Computed values

At the DFT-PBEsol level, AuAg6In2 (C2/m) shows a ΘD (elastic) of 201.1 K.

At the PET-OMAD-S (machine-learned potential) level, AsN3Pt2 (P2_1) shows a ΘD (elastic) of 363.4 K.

According to DFT-PBEsol, Ge6TaTi2 (C222) has a ΘD (elastic) of 467.0 K.

At the PET-MAD-S 1.6 (machine-learned potential) level, B6CNa (Amm2) shows a ΘD (elastic) of 1346 K.